Calculated properties

| formula | space group | case | method | result |
|---|---|---|---|---|
| GeTa2C2Sn | P3m1, trigonal | biaxial ε_∥ = -1%, (0001) plane | DFT (LDA) | (0001) out-of-plane strain 0.797 % |
| tetragonal rutile SnO2 | - | +1.5% axial strain along [100] at fixed cross-section | PW91 | ΔE vs. the undeformed cell 1.656 meV per atom; longitudinal stress in uniaxial tension (+) or compression (−) 3.172 GPa |